First-principles data

At the r²SCAN level, KCe2N3 (P63/mmc) shows a computed minimum vertical gap between the valence and conduction bands of 1.39 eV. According to HSE, Zr3SnO8 (P-43m) has a computed minimum vertical gap between the valence and conduction bands of 5.82 eV, a computed band-gap energy (incl. SOC) of 5.77 eV and a computed smallest direct gap including spin–orbit coupling (SOC) of 5.82 eV. At the HSE level, Zn2Mn9O13 (P-1) shows a computed minimum vertical gap between the valence and conduction bands of 1.21 eV. According to HSE, RaCa2As2 (P-3m1) has a computed minimum vertical gap between the valence and conduction bands of 2.19 eV, a computed band-gap energy (incl. SOC) of 2.03 eV and a computed smallest direct gap including spin–orbit coupling (SOC) of 2.17 eV.